GW (G0W0 from PBE) predicts that In2GaAlP4 in Cm, no. 8 has a calculated smallest valence-to-conduction band gap at the same k-point of 1.954 eV.
PBE0@PBE gives cubic perovskite BaSnO3 a calculated smallest valence-to-conduction band gap at the same k-point of 3.141 eV. As measured, BaSnO3 (Pm-3m) has a smallest direct gap of 3.5 eV (cubic perovskite, approximate).
optB88-vdW gives CuScCl4 in P2/m, no. 10 (lattice parameters set to CuInCl4 values) a calculated smallest valence-to-conduction band gap at the same k-point of 0.597 eV.
PBE0 gives defect chalcopyrite HgAl2S4 (at 2 GPa) a calculated smallest valence-to-conduction band gap at the same k-point of 4.096 eV.
GLLB-SC gives 6H-SiC in P63mc, no. 186 (under biaxial strain of +1.5% in the (0001) plane) a calculated smallest valence-to-conduction band gap at the same k-point of 4.415 eV. As measured, unstrained SiC (3C, F-43m) has a smallest direct gap of 5.8 eV (X5v-X1c critical point transition, assigned with band calculation, reflectivity).
PBEsol gives a sheet of Sc2SeTe2 (remark: doubtful: the gap is so narrow that the bands may be crossed or inverted) a calculated smallest valence-to-conduction band gap at the same k-point of 0.861 eV.
HSE06 gives SnZn3Zr4O12 in Im-3, no. 204 (lattice parameters set to SnZn3Ti4O12 values) a calculated smallest valence-to-conduction band gap at the same k-point of 4.678 eV.
HSE06@PBE predicts that SnGeSSe in Pmc21 (-1% biaxial strain in the (001) plane) has a calculated smallest valence-to-conduction band gap at the same k-point of 1.346 eV.